Q: What does r2SCAN on HSE06 geometries give for a pair made of Al substituting for Si and Mg substituting for Si in 4H-SiC (4H polytype, charge 0, spin 3/2, on the hexagonal site of Si and the quasi-cubic site of Si, about Cs symmetry) (remark: such values missed their lab check; not corrected for spin contamination; values under 150 MHz may be the supercell's)?
A: The spin-spin dipolar zero-field splitting parameter D is 186 MHz and the spin-spin ZFS parameter abs(E_SS) is 3 MHz.